chlorine occupying nickel sites at a Σ7 (321)/[-111] symmetrical tilt boundary in NiAl with the CsCl structure, 1.09 at/nm² of solute
functional: r²SCAN
remark: not checked against measurements
segregation energy from the same sort of site in bulk NiAl (negative if bound) at the most stable site: -1.59 eV